DFT results

Compound & Space group & Functional & Calculated band gap [eV] \\
\hline
HfPdO$_{2}$ & R$\bar{3}$m & HSE06 & 0.46 \\
Fe$_{5}$Cd$_{4}$CsS$_{12}$ & P1 & HSE06 & 2.17 \\